Computed values

Q: What does DFT-PBEsol give for Nb2Ta2CN (space group P3m1, trigonal) (under biaxial strain of -2% in the (11-20) plane) (remark: without LO-TO splitting)?
A: The maximum zone-center phonon frequency (no LO-TO splitting) is 700 cm⁻¹.